an extra Co atom in amorphous SiO2, charge +3, Fermi level at mid-gap, mean over cells' lowest sites by DD-PBE0 on r²SCAN geometries (remark: not checked against measurements; a learned potential made the glass; charge or spin leaves the guest in some cells; this method may prefer other sites) => solution energy (against a free Co atom) 3.43 eV
OSG network (SiCOH) of composition Si30C10O55H30 with a third as many CH3 groups as silicon atoms, one CH4 molecule, min.-energy site, 1 cell, d(center–nearest atom) = 2.55 Å in pristine glass, min. contact d(H···H) = 2.41 Å by PBE0-D3(BJ) on r²SCAN+rVV10 geometries (remark: not checked against measurements; the glass is a bond-switching model) => solution energy (from the free gas, negative if bound) -0.29 eV
Pt (space group Fm-3m, No. 225), O–vacancy complex, O neighboring 3 Pt, incl. vacancy formation, μ_O from O2(g) by DFT-r2SCAN (remark: not checked against measurements; run without spin, though r2SCAN would give the crystal moments) => solution energy (without zero-point energy) 1.06 eV, solution energy (with zero-point energy) 1.09 eV
Mo2C (space group Pbcn), interstitial Ru by RPBE on r²SCAN geometries (remark: not checked against measurements; a lower, disordered structure isn't counted) => solution energy (against bulk Ru) 5.27 eV
HfO2 glass, one H2O molecule, most stable location in one simulation box, center-to-nearest-atom distance in undisturbed glass: 0.93 Å, shortest contact: H···O 1.51 Å by r²SCAN on r²SCAN+rVV10 geometries (remark: not checked against measurements; a learned potential made the glass; bonds of the glass change; for the intact gas, which may also react with the glass) => solution energy (from the free gas, negative if bound) -0.07 eV
CH2-bridged OSG (SiCOH) with CH2 at 25% of the bridging sites (modeled as Si32C16O48H32), one NH3 molecule, min.-energy site, 1 cell, d(center–nearest atom) = 2.08 Å in pristine glass, min. contact d(H···H) = 2.28 Å by r²SCAN on r²SCAN+rVV10 geometries (remark: not checked against measurements; the glass is a bond-switching model) => solution energy (from the free gas, negative if bound) -0.24 eV
ZrB2 (space group P6/mmm, No. 191), copper interstitial by optB86b-vdW on r²SCAN geometries (remark: not checked against measurements; may not be converged with the cell's size; it pushes an atom of B off its site) => solution energy (against bulk Cu) 6.60 eV
Cu (space group Fm-3m, No. 225), oxygen interstitial, energetically preferred site, O with 6 neighboring Cu, referenced to O2 gas by PBEsol on rescaled r²SCAN geometries (remark: the same calculation in r2SCAN missed its lab check on heats of solution) => solution energy (without zero-point energy) 0.24 eV, solution energy (with zero-point energy from r2SCAN) 0.27 eV
excess K atom in borophosphosilicate glass with B/Si = 3/14 and P/Si = 2/14, q = +1, EF = Eg/2 above the VBM, average of the lowest-energy sites of all cells by PBEsol on r²SCAN geometries (remark: not checked against measurements; the glass is a bond-switching model) => solution energy (against bulk K) -2.48 eV, solution energy (against a free K atom) -3.41 eV
CoSi (space group P213), F trapped at a vacancy of Si, F next to 6 Co and 3 Si, including the vacancy's formation, F taken from F2 gas, removed Si referred to the pure element by RPBE on rescaled r²SCAN geometries (remark: not checked against measurements) => solution energy (without zero-point energy) 2.31 eV, solution energy (with zero-point energy from r2SCAN) 2.32 eV
single interstitial Al atom in a-WO3, q = +3, EF = Eg/2 above the VBM, average of the lowest-energy sites of all cells by DFT-r2SCAN (remark: not checked against measurements; a learned potential made the glass) => solution energy (against bulk Al) -8.20 eV, solution energy (against a free Al atom) -11.78 eV
Al2O3 glass, one Ar atom, most stable location in one simulation box, center-to-nearest-atom distance in undisturbed glass: 2.48 Å, shortest contact: Ar···O 2.66 Å by PBE0-D3(BJ) on r²SCAN+rVV10 geometries (remark: not checked against measurements; a learned potential made the glass; bonds of the glass change; counted from a lower form of the glass) => solution energy (from the free gas, negative if bound) 1.39 eV
Cu_i in a-SiOCN:H (11% H), q = +1, EF = Eg/2 above the VBM, average of the lowest-energy sites of all cells by DFT-r2SCAN (remark: not checked against measurements; the glass is a bond-switching model) => solution energy (against bulk Cu) 2.10 eV, solution energy (against a free Cu atom) -1.80 eV
a-SiCN:H (39 at.% H, Si36N22C28H54), one Ar atom, most stable location in one simulation box, center-to-nearest-atom distance in undisturbed glass: 2.36 Å, shortest contact: Ar···H 2.39 Å by rev-vdW-DF2 on r²SCAN+rVV10 geometries (remark: not checked against measurements; the glass is a bond-switching model) => solution energy (from the free gas, negative if bound) -0.05 eV
TiC (space group Fm-3m, No. 225), silicon on the carbon site by DFT-r2SCAN (remark: not checked against measurements) => solution energy (against bulk Si and diamond) 3.59 eV
an extra Ir atom in organosilicate glass (SiCOH) with two methyl groups to three Si, charge -1, Fermi level at mid-gap, mean over cells' lowest sites by PBEsol on r²SCAN geometries (remark: not checked against measurements; the glass is a bond-switching model) => solution energy (against bulk Ir) 4.75 eV, solution energy (against a free Ir atom) -3.63 eV